{"compound": "Y2Sc2Se3S", "space_group": "Pm", "method": "LDA", "remark": "doubtful: it includes the strain energy of another functional's geometry", "energy of mixing from YScSe2 and YScS2 in the R3m structure [meV/atom]": -17.34}